Simulation summary

Within HSE06, interstitial C next to interstitial F in 4H-SiC (space group P63mc) (4H polytype, charge -2, spin 1/2, about Cs symmetry, nucleus: C with 1 C at 1.45 Å and 3 Si at 1.80 to 1.93 Å, part of the defect and with the most spin, mean of 2 alike) is found to have a principal ¹³C hyperfine value (smallest in size) of -1.68 MHz, a principal ¹³C hyperfine value (middle in size) of -2.27 MHz, a principal ¹³C hyperfine value (largest in size) of 84.8 MHz and a core-polarization part of the isotropic ¹³C hyperfine coupling of -32.5 MHz.